## m-hafnia, Cr atom occupying a Hf lattice site, total magnetization (μB): 3 for q = -1, 4 for q = -2
DD-r2SCAN results
remark: one vibration describes it poorly; from an extrapolated curve; such barriers missed their lab check, and real ones can be far lower
classical capture barrier from the configuration-coordinate curves (electron capture at charge -1): 0.01 eV

## low quartz (silica), H at an interstitial site next to F at an interstitial site, M<sub>tot</sub> = 1 μ_B at q = +1, M<sub>tot</sub> = 0 μ_B at q = 0, metastable state at q = 0
DD-r2SCAN results
remark: from an extrapolated curve; such barriers missed their lab check, and real ones can be far lower
classical capture barrier from the configuration-coordinate curves (hole capture at charge 0): 0.02 eV

## beta-silicon nitride (P6<sub>3</sub>/m), N vacancy, 3-fold Si-coordinated N site, mean distance 1.74 Å, total magnetic moment 0 μB for q = -1 and 1 μB for q = -2, metastable configuration for q = -2
HSE06 results
remark: such barriers missed their lab check, and real ones can be far lower
classical capture barrier from the configuration-coordinate curves (electron capture at charge -1): 0.00 eV
Marcus capture barrier (electron capture at charge -1): 0.00 eV

## diamond cubic Si (Fd-3m), In on Si's site next to a vacancy of Si, net spin 0 μB at charge +1 and 1 μB at charge 0
r2SCAN results
remark: it has rearranged away from the named sites; such barriers missed their lab check, and real ones can be far lower
classical capture barrier from the configuration-coordinate curves (hole capture at charge 0): 0.33 eV
Marcus capture barrier (hole capture at charge 0): 0.29 eV

## β-gallium(III) oxide, N atom occupying an O lattice site, 3-fold Ga-coordinated O site, mean distance 1.91 Å, total magnetic moment 0 μB for q = +3 and 1 μB for q = +2, metastable configuration for q = +3
HISS results
remark: one charge is never the lowest (negative U); a lower electronic state was found; the host also self-traps holes; such barriers missed their lab check, and real ones can be far lower
classical capture barrier from the configuration-coordinate curves (hole capture at charge +2): 0.03 eV
Marcus capture barrier (hole capture at charge +2): 0.03 eV

## InGaZnO<sub>4</sub> (IGZO) (P2/m), S atom occupying an O lattice site, with an ordered cation distribution, O site with local environment 1 Ga + 3 In, mean neighbour distance 2.15 Å, net spin moment 0 μB when the charge is +6 and 1 μB when it is +5, in a metastable geometry when it is +6
HSE06 results
remark: it has rearranged away from the named sites; the same atoms are lower as another defect; one charge is never the lowest (negative U); an unsure charge correction; the carrier changes its orbital on the way; such barriers missed their lab check, and real ones can be far lower
classical capture barrier from the configuration-coordinate curves (hole capture at charge +5): 0.12 eV

## wurtzite GaN (P63mc), Ru on Ga's site, net spin 0 μB at charge +1 and 1 μB at charge 0
DD-r2SCAN results
remark: from an extrapolated curve; such barriers missed their lab check, and real ones can be far lower
classical capture barrier from the configuration-coordinate curves (electron capture at charge +1): 0.08 eV

## alpha-germanium, Co on a lattice site, total magnetization (μB): 1 for q = 0, 2 for q = -1
HISS results
remark: may be a broken-symmetry spin state; depends on the cell's size; from an extrapolated curve; such barriers missed their lab check, and real ones can be far lower
classical capture barrier from the configuration-coordinate curves (hole capture at charge -1): 0.16 eV

## 3C-silicon carbide (F-43m), Si vacancy, M<sub>tot</sub> = 0 μ_B at q = 0, M<sub>tot</sub> = 1 μ_B at q = -1, metastable state at q = -1
HSE06 results
remark: the spin is unsure; may be a broken-symmetry spin state; such barriers missed their lab check, and real ones can be far lower
classical capture barrier from the configuration-coordinate curves (electron capture at charge 0): 0.14 eV
Marcus capture barrier (electron capture at charge 0): 0.14 eV
classical capture barrier from the configuration-coordinate curves (hole capture at charge -1): 1.95 eV
Marcus capture barrier (hole capture at charge -1): 1.75 eV

## m-zirconium dioxide, S atom occupying an O lattice site, O site with Zr coordination number 3 and average bond distance 2.09 Å, supercell moment 0 μB for charge +4, 1 μB for charge +3
r2SCAN results
remark: it has rearranged away from the named sites; one charge is never the lowest (negative U); one vibration describes it poorly; such barriers missed their lab check, and real ones can be far lower
classical capture barrier from the configuration-coordinate curves (electron capture at charge +4): 0.72 eV
Marcus capture barrier (electron capture at charge +4): 0.10 eV